Formula & Space group & Case & Functional & Relative volume change [%] \\
\hline
LaAlGe & I41md & at 1 GPa & DFT (PBEsol) & -1.239 \\